Computed values

[DFT (PBEsol)] MgLu3N [Pm-3m]: Hill-averaged Poisson ratio = 0.246, polycrystalline longitudinal sound velocity = 4.084 km/s, polycrystalline transverse sound velocity = 2.369 km/s, Debye characteristic temperature from elastic data = 285.9 K
[RPA@r2SCAN] monoclinic LaAlSeS [Pm]: formation energy per atom = -1.64 eV atom⁻¹